DFT results

Crystal & Theory & Remark & Standard deviation over sites of the Fermi level, counted upwards from the conduction band minimum, at which the ion takes two electrons and parts into a neutral O vacancy and a distant ion (charge +1) [eV] \\
\hline
substitutional chlorine impurity (Cl_O) in an amorphous oxide of In and Zn in the atomic ratio 1:1 & HSE06 & a learned potential made the glass; not checked against measurements; the sites that gave a value needn't be typical; some of the neutral vacancies are shallow in r2SCAN, and may ionise in a larger cell & 0.19 \\
substitutional F at the O site in amorphous Ga$_2$O$_3$ & DD-PBE0 & a learned potential made the glass; not checked against measurements & 0.21 \\